We ran PBEsol on CuCr2O3 (space group C2/m) (on the lattice of CuNi2O3) and found that its mean nearest-neighbour (NN) spacing is 1.986 angstrom and its average of the 6 shortest interatomic distances from the Cr site is 2.035 angstrom.
When SnWO5 (space group Pmn21) (on the lattice of TiWO5) is calculated with PBEsol, the mean nearest-neighbour (NN) spacing is 1.858 angstrom and the mean first-shell distance at the Sn site is 1.917 angstrom.